Calculated properties

When the Al(CH$_{3}$)$_{2}$I adsorbate on Mo(111) is calculated with r²SCAN+rVV10//rev-vdW-DF2 (remark: the same calculation in rev-vdW-DF2 missed its lab check on binding energies; some starts fell apart, so it may be short-lived), the ΔG$_{ads}$ (harmonic approximation, 200 °C, 10 Pa) is -2.57 eV, the ΔG$_{ads}$ (harmonic approximation, 300 °C, 10 Pa) is -2.28 eV and the ΔG$_{ads}$ (harmonic approximation, 400 °C, 10 Pa) is -1.98 eV.
We ran r²SCAN+rVV10//rev-vdW-DF2 on the WF$_{4}$ adsorbate on W(110) (remark: the same calculation in rev-vdW-DF2 missed its lab check on binding energies) and found that its ΔG$_{ads}$ (harmonic approximation, 200 °C, 10 Pa) is -3.48 eV, its ΔG$_{ads}$ (harmonic approximation, 300 °C, 10 Pa) is -3.20 eV and its ΔG$_{ads}$ (harmonic approximation, 400 °C, 10 Pa) is -2.93 eV.
We ran optB88-vdW//rev-vdW-DF2 on O3 adsorbed on Ru(10-15) (remark: the same calculation in rev-vdW-DF2 missed its lab check on binding energies; some starts fell apart, so it may be short-lived) and found that its ΔG$_{ads}$ (harmonic approximation, 200 °C, 10 Pa) is -2.91 eV, its ΔG$_{ads}$ (harmonic approximation, 300 °C, 10 Pa) is -2.68 eV and its ΔG$_{ads}$ (harmonic approximation, 400 °C, 10 Pa) is -2.45 eV.
We ran optB88-vdW//rev-vdW-DF2 on CO$_{2}$(ads) on RuAl(100) with Al termination (remark: the same calculation in rev-vdW-DF2 missed its lab check on binding energies) and found that its ΔG$_{ads}$ (harmonic approximation, 200 °C, 10 Pa) is -0.47 eV, its ΔG$_{ads}$ (harmonic approximation, 300 °C, 10 Pa) is -0.22 eV and its ΔG$_{ads}$ (harmonic approximation, 400 °C, 10 Pa) is 0.03 eV.
We ran RPBE//rev-vdW-DF2 on the SiF$_{2}$ adsorbate on Ir(111) (remark: the same calculation in rev-vdW-DF2 missed its lab check on binding energies) and found that its ΔG$_{ads}$ (harmonic approximation, 200 °C, 10 Pa) is -1.33 eV, its ΔG$_{ads}$ (harmonic approximation, 300 °C, 10 Pa) is -1.07 eV and its ΔG$_{ads}$ (harmonic approximation, 400 °C, 10 Pa) is -0.82 eV.
We ran optB88-vdW//rev-vdW-DF2 on Rh(acac)(cod) adsorbed on Rh(211) (acac: acetylacetonate, cod: 1,5-cyclooctadiene) (remark: the same calculation in rev-vdW-DF2 missed its lab check on binding energies) and found that its ΔG$_{ads}$ (harmonic approximation, 200 °C, 10 Pa) is -1.54 eV, its ΔG$_{ads}$ (harmonic approximation, 300 °C, 10 Pa) is -1.21 eV and its ΔG$_{ads}$ (harmonic approximation, 400 °C, 10 Pa) is -0.89 eV.
We ran r²SCAN+rVV10//rev-vdW-DF2 on I(ads) on tetragonal WSi$_{2}$(112), Si-terminated (remark: the same calculation in rev-vdW-DF2 missed its lab check on binding energies) and found that its ΔG$_{ads}$ (harmonic approximation, 200 °C, 10 Pa) is -1.85 eV, its ΔG$_{ads}$ (harmonic approximation, 300 °C, 10 Pa) is -1.65 eV and its ΔG$_{ads}$ (harmonic approximation, 400 °C, 10 Pa) is -1.45 eV.
When AlH(N(CH3)2)2 adsorbed on Al-terminated θ-CuAl2(001) is calculated with optB88-vdW//rev-vdW-DF2 (remark: the same calculation in rev-vdW-DF2 missed its lab check on binding energies), the ΔG$_{ads}$ (harmonic approximation, 200 °C, 10 Pa) is -1.16 eV, the ΔG$_{ads}$ (harmonic approximation, 300 °C, 10 Pa) is -0.84 eV and the ΔG$_{ads}$ (harmonic approximation, 400 °C, 10 Pa) is -0.53 eV.